Calculated properties

| Formula | Symmetry | System | Theory | Result | observed |
|---|---|---|---|---|---|
| O$_{6}$Si$_{2}$Sn | C222, #21 | - | GLLB-SC | orientationally averaged effective hole mass (harmonic average) 2.229 m_0 | - |
| BaKNbO$_{6}$Pb | F-43m, #216 | - | PBEsol | crystal density 6.714 g/cc; mean NN distance 2.185 angstrom; length of lattice vector a 8.274 angstrom; mean bond length between the Pb site and its 6 nearest neighbours 2.160 angstrom | - |
| silver copper bromide (AgCu$_{2}$Br$_{3}$) | Cmcm, #63 | - | PBE | orientationally averaged effective hole mass (harmonic average) 8.162 m_0 | - |
| tin silicide (SnSi$_{3}$) | R3m, #160 | +3% biaxial strain in the (0001) plane | SevenNet-0 (machine-learned potential) | E$_{strain}$ 15.03 meV per atom; average in-plane stress (σ$_{xx}$ + σ$_{yy}$)/2 (tensile > 0) 3.291 GPa | - |
| CoAs2 | Pnnm | - | PBE | formation energy from the elements -0.3 eV atom⁻¹ | formation enthalpy -22 kcal/mol (marcasite, 298 K) |
| MgCo6Si4Ge2 | P3m1 | -1% biaxial strain in the (0001) plane | BLYP | calculated bandgap energy 0.0 eV | - |
| fluorite-type cobalt disilicide | - | +1.5% shear strain between [001] and [110] | PET-MAD-S 1.6 (machine-learned potential) | E$_{strain}$ 0.756 meV per atom; τ$_{shear}$ 1.275 GPa | - |
| BaLaLiO$_{6}$Te | F-43m, #216 | at 16 GPa | PBEsol | V/N 11 Å3/atom | - |
| hexagonal tungsten silicide | P6$_{4}$22, #181 | - | PET-OMat-S+D3(BJ) (machine-learned potential) | lowest Γ-point phonon frequency excluding acoustic modes (imaginary reported as negative) 145.5 cm^-1 | - |
| tungsten chromium oxide (WCrO$_{4}$) | Cmmm, #65 | - | RPBE | largest single-site spin moment (m$_{max}$) 2.633 μB | - |
| GeSiO4 | P-421m | - | rigid-ion Morse (force field) | V/N 9 Å3/atom | - |
| Tl3AsSe2S | Cm | - | RPBE | orientationally averaged effective hole mass (harmonic average) 0.672 m_0 | - |